DFT results

| Compound | Symmetry | Case | Method | Curie-Weiss temperature by linear response [K] |
|---|---|---|---|---|
| GaGd3O6 | Cmc2_1 | transition: Néel | r2SCAN linear response | -17 |
| MnCaC | P4/nmm | transition: Néel | r2SCAN linear response | 955 |